Calculated properties

- doubly H-occupied O vacancy in amorphous gallium zinc oxide (Ga/Zn = 1/5): r2SCAN (remark: a learned potential made the glass; not checked against measurements) standard deviation over sites of the reaction energy per H of filling the vacancy from H2 gas (charge 0 when empty and 0 when filled, Fermi level at the conduction band minimum) 0.22 eV, standard deviation over sites of the reaction energy per H of filling the vacancy from H2 gas (charge +2 when empty and 0 when filled, Fermi level at the conduction band minimum) 0.31 eV